Mo (Im-3m), Ru-H pair (Ru on Mo's site and interstitial H), 108-site supercell, 3.61 Å apart, sharing 1 host neighbour, H beside 4 Mo | r2SCAN | shortest H-Mo distance 1.83 Å